{"formula": "(Al, F) co-doped anatase TiO₂ (2 Al_Ti + 2 F_O in 8 f.u.)", "case": "lowest-energy configuration found, zero stress, space group P2221, axes of the ideal anatase cell with a ≤ b", "xc": "PBEsol on r2SCAN+rVV10 geometries", "remark": "not checked against measurements", "average a-axis dynamical effective charge of titanium [e]": 6.39, "average Born effective charge of Ti along the b axis [e]": 6.39, "mean Born effective charge Z*_cc of Ti [e]": 4.53, "average a-axis dynamical effective charge of aluminum [e]": 2.79, "average Born effective charge of Al along the b axis [e]": 2.79, "mean Born effective charge Z*_cc of Al [e]": 4.19}
{"formula": "perovskite cell of 4 SrTiO₃ units with 3 of its strontium atoms replaced by barium", "case": "lowest arrangement found, (001) film at +1% biaxial strain, space group Pmm2, pseudocubic axes a ≤ b", "xc": "PBEsol on r2SCAN+rVV10 geometries", "remark": "not checked against measurements; for one orientation of the dopants", "average a-axis dynamical effective charge of titanium [e]": 6.00, "average Born effective charge of Ti along the b axis [e]": 6.00, "mean Born effective charge Z*_cc of Ti [e]": 6.96, "average a-axis dynamical effective charge of oxygen [e]": -2.92, "average Born effective charge of O along the b axis [e]": -2.92, "mean Born effective charge Z*_cc of O [e]": -3.22}
{"formula": "(Al, F) co-doped anatase TiO₂ (1 Al_Ti + 1 F_O in 16 f.u.)", "case": "most favorable arrangement found, cell and ions relaxed, space group Pm, axes referred to ideal anatase, a ≤ b", "xc": "PBEsol on r2SCAN+rVV10 geometries", "remark": "not checked against measurements", "average a-axis dynamical effective charge of titanium [e]": 6.31, "average Born effective charge of Ti along the b axis [e]": 6.44, "mean Born effective charge Z*_cc of Ti [e]": 5.53, "average a-axis dynamical effective charge of aluminum [e]": 3.36, "average Born effective charge of Al along the b axis [e]": 3.75, "mean Born effective charge Z*_cc of Al [e]": 3.68}
{"formula": "(110)-stacked superlattice of perovskite-structured SrTiO₃ and BaZrO₃", "case": "3 and 1 cation planes in turn, stress-free, space group Pmc21, pseudocubic axes a ≤ b", "xc": "PBEsol on r2SCAN+rVV10 geometries", "remark": "not checked against measurements", "average a-axis dynamical effective charge of titanium [e]": 6.72, "average Born effective charge of Ti along the b axis [e]": 6.72, "mean Born effective charge Z*_cc of Ti [e]": 5.57, "average a-axis dynamical effective charge of zirconium [e]": 6.73, "average Born effective charge of Zr along the b axis [e]": 6.73, "mean Born effective charge Z*_cc of Zr [e]": 6.14}
{"formula": "strontium- and tantalum-doped TiO₂ anatase (1 Sr and 2 Ta in place of titanium in 8 formula units)", "case": "lowest-energy configuration found, zero stress, space group P1, axes of the ideal anatase cell with a ≤ b", "xc": "PBEsol on r2SCAN+rVV10 geometries", "remark": "not checked against measurements", "average a-axis dynamical effective charge of titanium [e]": 5.86, "average Born effective charge of Ti along the b axis [e]": 6.05, "mean Born effective charge Z*_cc of Ti [e]": 5.28, "average a-axis dynamical effective charge of tantalum [e]": 7.67, "average Born effective charge of Ta along the b axis [e]": 7.24, "mean Born effective charge Z*_cc of Ta [e]": 6.52}
{"formula": "(Y, F) co-doped anatase TiO₂ (1 Y_Ti + 1 F_O in 8 f.u.)", "case": "configuration: lowest energy found, stress: zero, space group: Cm, axes: ideal anatase with a ≤ b", "xc": "PBEsol on r2SCAN+rVV10 geometries", "remark": "not checked against measurements; functionals give different space groups", "average a-axis dynamical effective charge of titanium [e]": 6.07, "average Born effective charge of Ti along the b axis [e]": 6.46, "mean Born effective charge Z*_cc of Ti [e]": 5.53, "average a-axis dynamical effective charge of yttrium [e]": 3.52, "average Born effective charge of Y along the b axis [e]": 4.29, "mean Born effective charge Z*_cc of Y [e]": 4.32}
{"formula": "anatase TiO2 with 1 Sc for Ti and 1 F for O in 16 formula units", "case": "lowest arrangement found, stress-free, space group Pmm2, the ideal anatase cell's axes a ≤ b", "xc": "PBEsol on r2SCAN+rVV10 geometries", "remark": "not checked against measurements", "average a-axis dynamical effective charge of titanium [e]": 6.31, "average Born effective charge of Ti along the b axis [e]": 6.50, "mean Born effective charge Z*_cc of Ti [e]": 5.63, "average a-axis dynamical effective charge of scandium [e]": 3.84, "average Born effective charge of Sc along the b axis [e]": 4.77, "mean Born effective charge Z*_cc of Sc [e]": 4.16}
{"formula": "rutile-type TiO₂–SiO₂ superlattice with (100) interfaces", "case": "2 and 2 cation planes in turn, stress-free, space group Pmn21, the ideal rutile cell's axes", "xc": "PBEsol on r2SCAN+rVV10 geometries", "remark": "not checked against measurements", "average a-axis dynamical effective charge of titanium [e]": 4.33, "average Born effective charge of Ti along the b axis [e]": 4.78, "mean Born effective charge Z*_cc of Ti [e]": 7.62, "average a-axis dynamical effective charge of silicon [e]": 5.06, "average Born effective charge of Si along the b axis [e]": 4.46, "mean Born effective charge Z*_cc of Si [e]": 4.18}
{"formula": "rutile-type TiO₂–SnO₂ superlattice with (110) interfaces", "case": "alternating layers 1 and 1 cation planes thick, no external stress, space group Pm, ideal rutile setting with a ≤ b", "xc": "PBEsol on r2SCAN+rVV10 geometries", "remark": "not checked against measurements", "average a-axis dynamical effective charge of titanium [e]": 4.93, "average Born effective charge of Ti along the b axis [e]": 4.93, "mean Born effective charge Z*_cc of Ti [e]": 7.18, "average a-axis dynamical effective charge of tin [e]": 4.61, "average Born effective charge of Sn along the b axis [e]": 4.61, "mean Born effective charge Z*_cc of Sn [e]": 4.40}
{"formula": "rutile TiO2", "case": "(101) film strained 50% of the way to the lattice of WO2, space group P1, the ideal rutile cell's axes", "xc": "PBEsol on r2SCAN+rVV10 geometries", "remark": "not checked against measurements; its symmetry isn't settled", "average a-axis dynamical effective charge of titanium [e]": 5.67, "average Born effective charge of Ti along the b axis [e]": 5.90, "mean Born effective charge Z*_cc of Ti [e]": 7.55, "average a-axis dynamical effective charge of oxygen [e]": -2.84, "average Born effective charge of O along the b axis [e]": -2.95, "mean Born effective charge Z*_cc of O [e]": -3.78}
{"formula": "(110)-stacked superlattice of perovskite-structured SrTiO₃ and BaTiO₃", "case": "2 and 2 cation planes in turn, stress-free, space group Pc, pseudocubic axes a ≤ b", "xc": "PBEsol on r2SCAN+rVV10 geometries", "remark": "not checked against measurements", "average a-axis dynamical effective charge of titanium [e]": 6.60, "average Born effective charge of Ti along the b axis [e]": 6.60, "mean Born effective charge Z*_cc of Ti [e]": 6.80, "average a-axis dynamical effective charge of oxygen [e]": -3.09, "average Born effective charge of O along the b axis [e]": -3.09, "mean Born effective charge Z*_cc of O [e]": -3.16}
{"formula": "perovskite SrTiO3 with 1 La for Sr and 1 Al for Ti in 4 formula units", "case": "lowest arrangement found, (110) film at +2% biaxial strain, space group P1, pseudocubic axes a ≤ b", "xc": "PBEsol on r2SCAN+rVV10 geometries", "remark": "not checked against measurements; for one orientation of the dopants", "average a-axis dynamical effective charge of titanium [e]": 6.35, "average Born effective charge of Ti along the b axis [e]": 6.49, "mean Born effective charge Z*_cc of Ti [e]": 6.35, "average a-axis dynamical effective charge of aluminum [e]": 3.97, "average Born effective charge of Al along the b axis [e]": 3.88, "mean Born effective charge Z*_cc of Al [e]": 3.99}
{"formula": "Sc/P co-substituted rutile TiO₂ (1 Sc and 1 P per 8 f.u., each replacing one Ti)", "case": "most stable configuration found, cell and ions fully relaxed, Cm symmetry, ideal rutile axes (a ≤ b)", "xc": "PBEsol on r2SCAN+rVV10 geometries", "remark": "not checked against measurements", "average a-axis dynamical effective charge of titanium [e]": 5.49, "average Born effective charge of Ti along the b axis [e]": 5.49, "mean Born effective charge Z*_cc of Ti [e]": 7.15, "average a-axis dynamical effective charge of phosphorus [e]": 5.13, "average Born effective charge of P along the b axis [e]": 5.13, "mean Born effective charge Z*_cc of P [e]": 5.58}
{"formula": "perovskite cell of 8 SrTiO₃ units with 4 of its strontium atoms replaced by calcium", "case": "one quasi-random cell, (001) film at -3% biaxial strain, space group P42mc, pseudocubic axes a ≤ b", "xc": "PBEsol on r2SCAN+rVV10 geometries", "remark": "not checked against measurements; for one orientation of the dopants", "average a-axis dynamical effective charge of titanium [e]": 6.53, "average Born effective charge of Ti along the b axis [e]": 6.53, "mean Born effective charge Z*_cc of Ti [e]": 4.74, "average a-axis dynamical effective charge of oxygen [e]": -3.01, "average Born effective charge of O along the b axis [e]": -3.01, "mean Born effective charge Z*_cc of O [e]": -2.48}
{"formula": "rutile-type TiO₂–SiO₂ superlattice with (110) interfaces", "case": "2 and 1 cation planes in turn, stress-free, space group Cmcm, the ideal rutile cell's axes a ≤ b", "xc": "PBEsol on r2SCAN+rVV10 geometries", "remark": "not checked against measurements; functionals give different space groups; one mode may be slightly unstable", "average a-axis dynamical effective charge of titanium [e]": 5.50, "average Born effective charge of Ti along the b axis [e]": 5.50, "mean Born effective charge Z*_cc of Ti [e]": 7.66, "average a-axis dynamical effective charge of silicon [e]": 4.72, "average Born effective charge of Si along the b axis [e]": 4.72, "mean Born effective charge Z*_cc of Si [e]": 4.25}
{"formula": "perovskite cell of 4 SrTiO₃ units with 1 of its strontium atoms replaced by barium", "case": "(110) epilayer, in-plane strain ε_∥ = +2%, space group Pm, pseudocubic a ≤ b", "xc": "PBEsol on r2SCAN+rVV10 geometries", "remark": "not checked against measurements; for one orientation of the dopants", "average a-axis dynamical effective charge of titanium [e]": 6.63, "average Born effective charge of Ti along the b axis [e]": 6.63, "mean Born effective charge Z*_cc of Ti [e]": 6.04, "average a-axis dynamical effective charge of oxygen [e]": -3.08, "average Born effective charge of O along the b axis [e]": -3.08, "mean Born effective charge Z*_cc of O [e]": -2.90}
{"formula": "anatase TiO₂ co-doped with 2 Al substituting for Ti and 2 interstitial Li per 8 formula units", "case": "most stable ordering identified (P4̄m2), optimized at zero stress, undistorted anatase axes labeled so that a ≤ b", "xc": "PBEsol on r2SCAN+rVV10 geometries", "remark": "not checked against measurements", "average a-axis dynamical effective charge of titanium [e]": 6.64, "average Born effective charge of Ti along the b axis [e]": 6.64, "mean Born effective charge Z*_cc of Ti [e]": 4.95, "average a-axis dynamical effective charge of aluminum [e]": 2.80, "average Born effective charge of Al along the b axis [e]": 2.80, "mean Born effective charge Z*_cc of Al [e]": 3.76}
{"formula": "rutile-structured TiO₂ with In-for-Ti and F-for-O substitutions (1 and 1, respectively, per 8-f.u. supercell)", "case": "most stable configuration found, cell and ions fully relaxed, Cm symmetry, ideal rutile axes (a ≤ b)", "xc": "PBEsol on r2SCAN+rVV10 geometries", "remark": "not checked against measurements", "average a-axis dynamical effective charge of titanium [e]": 5.89, "average Born effective charge of Ti along the b axis [e]": 5.89, "mean Born effective charge Z*_cc of Ti [e]": 6.85, "average a-axis dynamical effective charge of indium [e]": 3.70, "average Born effective charge of In along the b axis [e]": 3.70, "mean Born effective charge Z*_cc of In [e]": 4.12}
{"formula": "(Sc, F) co-doped anatase TiO₂ (1 Sc_Ti + 1 F_O in 8 f.u.)", "case": "lowest arrangement found, stress-free, space group Cmm2, the ideal anatase cell's axes a ≤ b", "xc": "PBEsol on r2SCAN+rVV10 geometries", "remark": "not checked against measurements", "average a-axis dynamical effective charge of titanium [e]": 6.10, "average Born effective charge of Ti along the b axis [e]": 6.48, "mean Born effective charge Z*_cc of Ti [e]": 5.57, "average a-axis dynamical effective charge of scandium [e]": 3.72, "average Born effective charge of Sc along the b axis [e]": 4.62, "mean Born effective charge Z*_cc of Sc [e]": 4.22}
{"formula": "rutile TiO₂ with 2 Al_Ti and 1 V_O per 8-f.u. cell", "case": "single quasirandom supercell with Cm symmetry at zero stress, a ≤ b along the ideal rutile axes", "xc": "PBEsol on r2SCAN+rVV10 geometries", "remark": "not checked against measurements", "average a-axis dynamical effective charge of titanium [e]": 5.61, "average Born effective charge of Ti along the b axis [e]": 5.61, "mean Born effective charge Z*_cc of Ti [e]": 5.98, "average a-axis dynamical effective charge of aluminum [e]": 2.83, "average Born effective charge of Al along the b axis [e]": 2.83, "mean Born effective charge Z*_cc of Al [e]": 4.04}
{"formula": "(001)-stacked superlattice of perovskite-structured SrTiO₃ and LaAlO₃", "case": "period of 1 + 1 cation planes, relaxed to zero stress, P4bm symmetry, axes a_pc ≤ b_pc", "xc": "PBEsol on r2SCAN+rVV10 geometries", "remark": "not checked against measurements", "average a-axis dynamical effective charge of titanium [e]": 6.83, "average Born effective charge of Ti along the b axis [e]": 6.83, "mean Born effective charge Z*_cc of Ti [e]": 5.25, "average a-axis dynamical effective charge of aluminum [e]": 2.96, "average Born effective charge of Al along the b axis [e]": 2.96, "mean Born effective charge Z*_cc of Al [e]": 3.86}
{"formula": "rutile TiO2 with 1 Zr for Ti in 8 formula units", "case": "(101) film clamped to the lattice of RuO2, space group P-1, the ideal rutile cell's axes", "xc": "PBEsol on r2SCAN+rVV10 geometries", "remark": "not checked against measurements; for one orientation of the dopants", "average a-axis dynamical effective charge of titanium [e]": 6.37, "average Born effective charge of Ti along the b axis [e]": 6.06, "mean Born effective charge Z*_cc of Ti [e]": 7.35, "average a-axis dynamical effective charge of zirconium [e]": 6.30, "average Born effective charge of Zr along the b axis [e]": 5.92, "mean Born effective charge Z*_cc of Zr [e]": 7.13}
{"formula": "rutile TiO2 with 1 Ge for Ti in 16 formula units", "case": "stress-free, space group Fmmm, the ideal rutile cell's axes a ≤ b", "xc": "PBEsol on r2SCAN+rVV10 geometries", "remark": "not checked against measurements", "average a-axis dynamical effective charge of titanium [e]": 6.12, "average Born effective charge of Ti along the b axis [e]": 6.12, "mean Born effective charge Z*_cc of Ti [e]": 7.51, "average a-axis dynamical effective charge of germanium [e]": 5.20, "average Born effective charge of Ge along the b axis [e]": 5.20, "mean Born effective charge Z*_cc of Ge [e]": 5.14}
{"formula": "perovskite SrTiO3 with 1 Hf for Ti in 4 formula units", "case": "(111) film at 0% biaxial strain, space group P1, pseudocubic axes a ≤ b ≤ c", "xc": "PBEsol on r2SCAN+rVV10 geometries", "remark": "not checked against measurements; for one orientation of the dopants", "average a-axis dynamical effective charge of titanium [e]": 6.67, "average Born effective charge of Ti along the b axis [e]": 6.68, "mean Born effective charge Z*_cc of Ti [e]": 6.32, "average a-axis dynamical effective charge of oxygen [e]": -3.04, "average Born effective charge of O along the b axis [e]": -3.04, "mean Born effective charge Z*_cc of O [e]": -2.99}
{"formula": "rutile TiO2 with 1 Sr for Ti and 2 F for O in 16 formula units", "case": "lowest arrangement found, stress-free, space group P1, the ideal rutile cell's axes a ≤ b", "xc": "PBEsol on r2SCAN+rVV10 geometries", "remark": "not checked against measurements; the rutile cell can't hold a distortion that may lower it", "average a-axis dynamical effective charge of titanium [e]": 5.78, "average Born effective charge of Ti along the b axis [e]": 5.72, "mean Born effective charge Z*_cc of Ti [e]": 6.95, "average a-axis dynamical effective charge of strontium [e]": 2.81, "average Born effective charge of Sr along the b axis [e]": 2.71, "mean Born effective charge Z*_cc of Sr [e]": 3.17}
{"formula": "perovskite BaTiO3 with 6 Sn for Ti in 8 formula units", "case": "one quasi-random cell, stress-free, space group P4mm, pseudocubic axes a ≤ b ≤ c", "xc": "PBEsol on r2SCAN+rVV10 geometries", "remark": "not checked against measurements", "average a-axis dynamical effective charge of titanium [e]": 5.79, "average Born effective charge of Ti along the b axis [e]": 5.79, "mean Born effective charge Z*_cc of Ti [e]": 5.31, "average a-axis dynamical effective charge of oxygen [e]": -2.57, "average Born effective charge of O along the b axis [e]": -2.57, "mean Born effective charge Z*_cc of O [e]": -2.49}
{"formula": "rutile-type TiO₂–ZrO₂ superlattice with (100) interfaces", "case": "2 and 1 cation planes in turn, stress-free, space group Pnn2, the ideal rutile cell's axes", "xc": "PBEsol on r2SCAN+rVV10 geometries", "remark": "not checked against measurements; the rutile cell can't hold a distortion that may lower it", "average a-axis dynamical effective charge of titanium [e]": 5.69, "average Born effective charge of Ti along the b axis [e]": 5.99, "mean Born effective charge Z*_cc of Ti [e]": 6.56, "average a-axis dynamical effective charge of zirconium [e]": 6.45, "average Born effective charge of Zr along the b axis [e]": 5.95, "mean Born effective charge Z*_cc of Zr [e]": 6.45}
{"formula": "Ruddlesden-Popper Sr2TiO4 with 1 Zr for Ti in 4 formula units", "case": "stress-free, space group P4/m, the ideal Ruddlesden-Popper cell's axes a ≤ b", "xc": "PBEsol on r2SCAN+rVV10 geometries", "remark": "not checked against measurements", "average a-axis dynamical effective charge of titanium [e]": 6.78, "average Born effective charge of Ti along the b axis [e]": 6.78, "mean Born effective charge Z*_cc of Ti [e]": 5.16, "average a-axis dynamical effective charge of oxygen [e]": -2.86, "average Born effective charge of O along the b axis [e]": -2.86, "mean Born effective charge Z*_cc of O [e]": -2.64}
{"formula": "rutile TiO₂", "case": "(100) film at +2% biaxial strain, space group Pnn2, the ideal rutile cell's axes", "xc": "PBEsol on r2SCAN+rVV10 geometries", "remark": "not checked against measurements", "average a-axis dynamical effective charge of titanium [e]": 6.08, "average Born effective charge of Ti along the b axis [e]": 6.48, "mean Born effective charge Z*_cc of Ti [e]": 7.40, "average a-axis dynamical effective charge of oxygen [e]": -3.04, "average Born effective charge of O along the b axis [e]": -3.24, "mean Born effective charge Z*_cc of O [e]": -3.70}
{"formula": "rutile TiO2", "case": "(111) film clamped to the lattice of RuO2, space group C2/m, the ideal rutile cell's axes a ≤ b", "xc": "PBEsol on r2SCAN+rVV10 geometries", "remark": "not checked against measurements", "average a-axis dynamical effective charge of titanium [e]": 6.22, "average Born effective charge of Ti along the b axis [e]": 6.22, "mean Born effective charge Z*_cc of Ti [e]": 7.44, "average a-axis dynamical effective charge of oxygen [e]": -3.11, "average Born effective charge of O along the b axis [e]": -3.11, "mean Born effective charge Z*_cc of O [e]": -3.72}
{"formula": "rutile TiO₂ with 2 Sc_Ti and 1 V_O per 8-f.u. cell", "case": "lowest arrangement found, (110) film clamped to the lattice of IrO2, space group Imm2, the ideal rutile cell's axes a ≤ b", "xc": "PBEsol on r2SCAN+rVV10 geometries", "remark": "not checked against measurements; for one orientation of the dopants", "average a-axis dynamical effective charge of titanium [e]": 5.30, "average Born effective charge of Ti along the b axis [e]": 5.30, "mean Born effective charge Z*_cc of Ti [e]": 5.99, "average a-axis dynamical effective charge of scandium [e]": 4.31, "average Born effective charge of Sc along the b axis [e]": 4.31, "mean Born effective charge Z*_cc of Sc [e]": 4.87}
{"formula": "lutetium- and tantalum-doped TiO₂ anatase (1 Lu and 1 Ta in place of titanium in 8 formula units)", "case": "lowest-energy configuration found, zero stress, space group P2, axes of the ideal anatase cell with a ≤ b", "xc": "PBEsol on r2SCAN+rVV10 geometries", "remark": "not checked against measurements; its symmetry isn't settled", "average a-axis dynamical effective charge of titanium [e]": 6.49, "average Born effective charge of Ti along the b axis [e]": 6.49, "mean Born effective charge Z*_cc of Ti [e]": 5.32, "average a-axis dynamical effective charge of lutetium [e]": 4.14, "average Born effective charge of Lu along the b axis [e]": 4.14, "mean Born effective charge Z*_cc of Lu [e]": 4.35}